compound	space group	case	functional	remark	result
intermetallic La2Ni2Ag	Immm, #71	(001)-oriented surface, spin-restricted	r2SCAN+rVV10	-	surface energy 1.3 J m⁻²
gugiaite (BeCa2Si2O7)	-	-	DFT-r2SCAN	-	K_0 118 GPa
CoMgAs2O7	P1, #1	-	r2SCAN+U	-	mass density 4.37 g/cc; energy above the convex hull of competing phases 5 meV/atom
Rb2GeTe5	I4/mcm, #140	-	DFT-r2SCAN	-	mass density 4.92 g/cc; energy above the convex hull of competing phases 14 meV/atom; cohesive energy of the solid 2.68 eV/atom
TlDyS2	R-3m	(0001) surface	r2SCAN+rVV10	may be polar	surface energy 0.9 J m⁻²
Zr3S (zirconium sulfide)	Cmcm, #63	-	r2SCAN+rVV10	-	mass density 6.55 g/cc; energy above the convex hull of competing phases 24 meV/atom; cohesive energy of the solid 6.20 eV/atom; DOS at E_F 0.49 per eV per atom
intermetallic Ca2Pt4Zn3	Cmce, #64	(130)-oriented surface	DFT-r2SCAN	-	surface energy 1.2 J m⁻²
Cu3Sn3S8 (copper tin sulfide)	R-3m, #166	-	r2SCAN+rVV10	-	net magnetization 0.1 μB per atom
intermetallic Co2TiSn	P4/mmm, #123	(111)-oriented surface	DFT-r2SCAN	-	surface energy 1.6 J m⁻²
thorium dichloride	P6_3/mmc, #194	-	r2SCAN+rVV10	-	energy barrier for interlayer sliding 1.37 meV/Å^2
Na4MnO4 (sodium manganese oxide)	P-1, #2	-	r2SCAN+U	-	mass density 2.93 g/cc; energy above the convex hull of competing phases 27 meV/atom
half-Heusler BiNiY	-	-	DFT-r2SCAN	-	volume per atom 22 Å³/atom